| Crystal | Space group | Case | Theory | Energy relative to the unstrained structure [meV atom⁻¹] | Half-trace of the in-plane stress tensor (compression negative) [GPa] |
|---|---|---|---|---|---|
| Ni4Pt | I4/m | +2.4% (001) biaxial strain, out-of-plane dimension fixed | GGA-PBEsol | 19.37 | 10.74 |